* the gas-phase dissociation MoCpF → MoF + Cp: ωB97M-V//ωB97X-D3(BJ) (remark: not checked against measurements) BDE at 0 K 4.02 eV
* gas-phase bond fission of AlHF₂ yielding AlHF + F: PBE0-D3(BJ)//ωB97X-D3(BJ) (remark: not checked against measurements) BDE at 0 K 6.50 eV